- Na2Ca3Si6O16 [P-1]: HSE06 calculated energy gap 6.1 eV
- NaCaMgFeSi4O12 [C2]: HSE06 calculated energy gap 4.3 eV
- CsTlNiBr6 [P312]: HSE06 calculated energy gap 2.6 eV
- CoFeF6 [P-1]: GW (G0W0@r²SCAN) calculated energy gap 2.8 eV
- Rh2CrGa [P4/mmm]: r2SCAN calculated energy gap 0.0 eV
- YFe4P2 [P4_2/mnm]: r2SCAN calculated energy gap 0.0 eV
- Mg2ZnSn2 [Ibam]: r2SCAN calculated energy gap 0.0 eV
- Ti3CoAl3Ge2 [P-62m]: r2SCAN calculated energy gap 0.0 eV
- InCr5Se8 [C2/m]: r2SCAN calculated energy gap 0.4 eV
- PdAuIn [I4mm]: HSE06 calculated energy gap 0.0 eV
- BiZr4Te3 [Pmmn]: HSE06 calculated energy gap 0.0 eV
- CrSn(SO4)2 [C2/m]: HSE06 calculated energy gap 3.2 eV
- Ba3CoRu2O9 [P-3m1]: HSE06 calculated energy gap 2.0 eV
- diindium trisulfide [P2_1/m]: HSE06 calculated energy gap 2.3 eV; vs lab value: In2S3 (I41/amd): band gap = 2.1 eV
- Na2Pd3In [R-3m]: r2SCAN calculated energy gap 0.0 eV
- Ge2ON2 [Cc]: HSE06 calculated energy gap 4.2 eV